Simulation summary

an isolated pair of neutral Rh and In atoms, lowest electronic state found, relative to the separate atoms | scalar-relativistic MP2 (remark: not checked against measurements) | pair potential V(r) at r = 0.9 Å 375.7 eV | pair potential V(r) at r = 1 Å 242.3 eV | pair potential V(r) at r = 1.1 Å 157.4 eV | pair potential V(r) at r = 1.2 Å 102.2 eV | pair potential V(r) at r = 1.3 Å 65.82 eV | pair potential V(r) at r = 1.4 Å 41.09 eV
an isolated pair of neutral Co and In atoms, lowest electronic state found, relative to the separate atoms | scalar-relativistic MP2 (remark: not checked against measurements; less sure, as one determinant describes the pair poorly; far from CCSD(T), as second order isn't enough) | pair potential V(r) at r = 1.8 Å -0.068 eV
Te–Cs pair (neutral atoms, isolated), pair energy minus the sum of the isolated-atom energies, lowest state found | scalar-relativistic Hartree-Fock (remark: not checked against measurements) | pair potential V(r) at r = 0.35 Å 10201.4 eV | pair potential V(r) at r = 0.4 Å 7150.5 eV | pair potential V(r) at r = 0.45 Å 5136.9 eV | pair potential V(r) at r = 0.5 Å 3791.5 eV | pair potential V(r) at r = 0.6 Å 2119.0 eV | pair potential V(r) at r = 0.7 Å 1281.4 eV
Ne–Ag pair (neutral atoms, isolated), pair energy minus the sum of the isolated-atom energies, lowest state found | scalar-relativistic Hartree-Fock (remark: not checked against measurements) | pair potential V(r) at r = 1.1 Å 52.61 eV | pair potential V(r) at r = 1.2 Å 33.87 eV | pair potential V(r) at r = 1.3 Å 21.79 eV | pair potential V(r) at r = 1.4 Å 14.08 eV | pair potential V(r) at r = 1.5 Å 9.179 eV | pair potential V(r) at r = 1.6 Å 6.051 eV